Compound, Space group, System, Functional, Result
La2BiCuS5, Pnma, "(101) surface plane, LaS-terminated, with Bi beneath", DFT (r2SCAN), out-of-plane displacement of outer lanthanum atoms (positive away from the slab centre) -1.32 Å; out-of-plane displacement of outer sulfur atoms (positive away from the slab centre) -0.30 Å
LaPd4Pt2, I4/mmm, "(101) surface plane, terminated by 2 Pd, with Pt beneath", DFT (r2SCAN), out-of-plane displacement of outer palladium atoms (positive away from the slab centre) -0.07 Å
Cr3RhN, Pm-3m, "(111) surface plane, terminated by half a plane of N, with Cr3Rh beneath", DFT (r2SCAN), out-of-plane displacement of outer nitrogen atoms (positive away from the slab centre) -0.19 Å
HfTa2P, Cmcm, "(130) surface, ending in P over Hf", DFT (r2SCAN), out-of-plane displacement of outer phosphorus atoms (positive away from the slab centre) 0.01 Å
FeNi5, Cmmm, "(131) surface plane, FeNi5-terminated, with FeNi5 beneath", DFT (r2SCAN), out-of-plane displacement of outer nickel atoms (positive away from the slab centre) -0.04 Å; out-of-plane displacement of outer iron atoms (positive away from the slab centre) -0.01 Å
Ba2CrO5, C2/m, "(20-1) surface plane, terminated by 2 O, with Cr beneath", DFT (r2SCAN), out-of-plane displacement of outer oxygen atoms (positive away from the slab centre) -0.34 Å
zircon-type yttrium chromate(V), -, "(110) surface plane, terminated by 2 O, with YCr beneath", DFT (r2SCAN), out-of-plane displacement of outer oxygen atoms (positive away from the slab centre) 0.06 Å
Yb2Zn3Ge3, C2/m, "(010) surface, ending in Yb2Zn3Ge3 over Yb2Zn3Ge3", DFT (r2SCAN), out-of-plane displacement of outer ytterbium atoms (positive away from the slab centre) -0.08 Å